Au3ZnSn3 (R-3) by r2SCAN+SOC -> average DOS within approximately ±0.4 eV of the Fermi level 0.362 states/eV per atom
NaCl-type indium monotelluride, Hf(In), 1 out of 16 by DFT-r2SCAN -> average DOS within approximately ±0.4 eV of the Fermi level 0.423 states/eV per atom
FePt3 (P4/mmm) by HISS -> average DOS within approximately ±0.4 eV of the Fermi level 0.434 states/eV per atom, maximum site-projected spin moment 3.978 μB; vs measured: FePt3 (Cu3Au type, Pm-3m): ordered moment = 3.3 μB (for Fe, 0 K, saturation moment)
ScFe5 (P6/mmm) by LDA+U+SOC -> average DOS within approximately ±0.4 eV of the Fermi level 1.145 states/eV per atom, maximum site-projected spin moment 1.727 μB, magnitude of the largest atomic orbital magnetic moment 0.043 μB
Pt4Pd3Al (Fmmm) by GAM -> average DOS within approximately ±0.4 eV of the Fermi level 1.005 states/eV per atom
Ru2RhCo3Al6 (P1), Mn substituting for Co (site 1 of 3), 1 in 9 by DFT-PBEsol -> average DOS within approximately ±0.4 eV of the Fermi level 0.399 states/eV per atom, spin polarization near the Fermi level -10.08 %, net spin magnetic moment per cell 3.317 μB, maximum site-projected spin moment 2.779 μB
trinickel boride (Ni3B) (P1) by DFT-HSE06 -> average DOS within approximately ±0.4 eV of the Fermi level 0.451 states/eV per atom
cobalt distannide (CoSn2) (I4/mcm), Pt(Co), 1 out of 8 by DFT-PBEsol -> average DOS within approximately ±0.4 eV of the Fermi level 0.509 states/eV per atom
La2Rh3ZnGe4 (P-4m2), neutral v(Ge) (site 3 of 3), supercell of 30 atoms by r2SCAN+D3(BJ)-ATM -> average DOS within approximately ±0.4 eV of the Fermi level 0.572 states/eV per atom
Mn2FeGa (Fm-3m), neutral Mn vacancy, 32-atom cell by DFT-r2SCAN -> average DOS within approximately ±0.4 eV of the Fermi level 0.666 states/eV per atom, spin polarization near the Fermi level -15.95 %, net spin magnetic moment per cell 65.77 μB, maximum site-projected spin moment 3.534 μB
HfZr2MoC4 (R3m), neutral v(Hf), supercell of 32 atoms by DFT-HSE06 -> average DOS within approximately ±0.4 eV of the Fermi level 0.290 states/eV per atom
Pt6Ge3Si (C2/m) by DFT (LDA) -> average DOS within approximately ±0.4 eV of the Fermi level 0.363 states/eV per atom
MoRu2Ni2 (Fmm2) by SOGGA11 -> average DOS within approximately ±0.4 eV of the Fermi level 1.303 states/eV per atom
B2 YbZn (Pm-3m), Al(Zn), 1 out of 16 by DFT (LDA) (remark: doubtful) -> average DOS within approximately ±0.4 eV of the Fermi level 0.528 states/eV per atom
La2YPt2 (P4/mbm), neutral Pt vacancy, 30-atom cell by vdW-DF-cx -> average DOS within approximately ±0.4 eV of the Fermi level 1.017 states/eV per atom
Ba5Al6 (P-6m2) by rev-vdW-DF2 -> average DOS within approximately ±0.4 eV of the Fermi level 0.686 states/eV per atom